DFT results

| Formula | System | Method | Result |
|---|---|---|---|
| the gas-phase protolysis Ru(acac)3 + HCl → Ru(acac)2Cl + Hacac | Hacac: acetylacetone (enol), acac: acetylacetonate | ωB97X-D3(BJ) | r(Ru–O) of the reacting bond in the first reactant 2.00 angstrom; Ru–O Mayer bond order in the first reactant (reacting bond) 1.09; Hirshfeld charge of Ru in the first reactant 0.57 e; reacting H-Cl bond distance in reactant 2 1.28 angstrom; Mayer bond order of the reacting H-Cl bond in the second reactant 0.99 |
| gas-phase reaction Ru(C2H5)Cp(CO)2 + Si(OH)(OSiH3)3 → Ru(C2H5)(OH)(CO)2 + Si(OSiH3)3(cyclo[CHCHCHCHCH]) | second reactant: a molecular model of a lone silanol; surface modeled: silica | ωB97X-D3(BJ) | interatomic distance R(Ru-O) of the newly created bond in the first product 1.95 angstrom; MBO(Ru–O) for the new bond in the first product 0.82; charge on Ru in the first product from Hirshfeld population analysis 0.40 e; newly formed Si–C bond distance in product 2 1.87 angstrom; Mayer bond order of the second product's new silicon–carbon bond 0.98; Hirshfeld (stockholder) charge on the reaction-centre Si of the second product 0.56 e |
| RuCl4 + HCOOH → Ru(HCOO)Cl3 + HCl (gas-phase protonolysis) | - | ωB97X-V | interatomic distance R(Ru-O) of the newly created bond in the first product 2.08 angstrom; MBO(Ru–O) for the new bond in the first product 1.08; charge on Ru in the first product from Hirshfeld population analysis 0.60 e |